| Formula | Space group | Case | Method | Remark | Result | measured |
|---|---|---|---|---|---|---|
| Cs4CaBr6 | R-3c | - | r2SCAN+rVV10 | - | formation energy -2.15 eV per atom | - |
| orthorhombic Ge2K2O6Zn | C222_1 | - | r2SCAN+rVV10 | - | volume 15.1 Å³ per atom | - |
| monoclinic O64Si31Sn | C2 | - | DFT-HSE06 | - | calculated band gap 6.42 eV | - |
| tetragonal Al2Ga2Sr | I4/mmm | - | DFT-r2SCAN | - | shear modulus 40 GPa; Young's modulus 98 GPa | - |
| hexagonal Ni6TaTi | P-6m2 | - | DFT-r2SCAN | - | net magnetic moment 0.00 μB per atom | - |
| rhombohedral CoGaLa2O6 (11-20) surface | R-3 | - | r2SCAN+rVV10 | - | semilocal electron affinity 4.22 eV; semilocal ionisation energy 5.74 eV | - |
| LaNi2Zn3 | P6/mmm | - | DFT-r2SCAN | - | density 7.76 g/cm³; energy above competing phases 14 meV/atom; cohesive energy 3.30 eV/atom; states at Fermi level 0.67 per eV per atom | - |
| hexagonal Au2Hg3Sc3 (11-21) surface | P-62m | - | the study of adsorption in HSE06 (starting from r2SCAN's structures) | on one of two sides that nearly tie | adsorption energy of O by HSE06 -2.122 eV | - |
| trigonal Bi2Mg4O9 | P-3c1 | Li at an interstitial site | DFT-r2SCAN | - | volume that one added Li atom takes up 6.8 Å³; change of the cell's net moment with one Li atom added 0.00 μB | - |
| tetragonal MoW2 | I4/mmm | slab: large | DFT-r2SCAN | - | adsorption energy of F by r2SCAN -1.334 eV | - |
| orthorhombic GaNbSi | Fdd2 | - | DFT-r2SCAN | - | volume 15.5 Å³ per atom | - |
| rhombohedral Bi2GeS4 | R3m | - | r2SCAN+D4 | - | net magnetic moment 0.00 μB per atom | - |
| tetragonal silicon(IV) sulfide | I-42d | Pd atom occupying a Si lattice site | r2SCAN, against HSE06's band edges | - | defect's donor level, below the conduction-band bottom 3.53 eV; defect's acceptor level, above the valence-band top 1.66 eV; defect's deepest level, from the nearer band edge 1.66 eV | - |
| tetragonal CdMgSe4Zn2 | I-42m | Fe at an interstitial site | r2SCAN+rVV10 | - | volume that one added Fe atom takes up 16.3 Å³; change of the cell's net moment with one Fe atom added 2.07 μB | - |
| Ti2HgN | P63/mmc | (10-10) surface | DFT-PBEsol | - | work function 4.05 eV | - |
| orthorhombic BaGaLaO4 | P2_12_12_1 | - | DFT-r2SCAN | - | density 6.33 g/cm³; energy above competing phases -19 meV/atom; cohesive energy 5.87 eV/atom | - |
| rhombohedral CHfNTi | R3m | - | DFT-r2SCAN | - | density 9.55 g/cm³; energy above competing phases 52 meV/atom; cohesive energy 7.37 eV/atom; states at Fermi level 0.30 per eV per atom | - |
| orthorhombic O6SrW2 | Pnma | - | DFT-HSE06 | - | density 7.72 g/cm³; energy above competing phases 99 meV/atom | - |
| KSCN | Pbcm | - | DFT-r2SCAN | - | calculated band gap 4.51 eV | - |
| Zr2MoSi2 | P4/mbm | (111) surface | DFT-r2SCAN | - | surface energy 2.29 J/m² | - |
| orthorhombic Fe2Hf3Si3 | Cmcm | - | DFT (LDA) | - | shear modulus 105 GPa; Young's modulus 267 GPa | - |
| triclinic Bi16MnO56Sn15 | P-1 | - | DFT-r2SCAN | the magnetic order is undecided | largest atomic moment 2.55 μB; magnetisation 0.03 T | - |
| orthorhombic Ni5Zr3 (0 0 1) surface | Cmcm | - | the study of adsorption in HSE06+D4 (starting from r2SCAN's structures) | - | adsorption energy of H by HSE06+D4 -1.06 eV; adsorption energy of OH by HSE06+D4 -2.02 eV; adsorption energy of H less that of OH by HSE06+D4 0.96 eV | - |
| Al5C3N | P63mc | - | DFT-HSE06 | - | calculated least direct gap 2.45 eV; density 3.03 g/cm³; energy above competing phases 54 meV/atom | density 3.039 g/cm³ (X-ray density, X-ray diffraction) |